anti-K2NiF4-type Bi2Ca4O by r2SCAN+rVV10 -> electron band mass 0.26 m0
SrAl2O4 (space group P21) by r2SCAN, without spin-orbit coupling, over all directions -> electron band mass 0.44 m0
calcite LuBO3 by HSE06 with spin-orbit coupling where it matters, over all directions -> electron band mass 0.48 m0
wolframite-type NbScO4 by r2SCAN+rVV10, without spin-orbit coupling, over all directions -> electron band mass 2.31 m0
hexagonal InGaO3 (space group P63/mmc) by HSE06 with spin-orbit coupling where it matters, over all directions -> electron band mass 0.25 m0
SrHfB2O6 (space group R-3) by r2SCAN+rVV10 -> electron band mass 1.48 m0
scheelite-type ZrGeO4 by HSE06 with spin-orbit coupling where it matters, over all directions -> electron band mass 1.10 m0
ordered NiSn0.0625Si0.9375O3 (space group P1) by r2SCAN+U, without spin-orbit coupling, over all directions (remark: or more) -> electron band mass 50.00 m0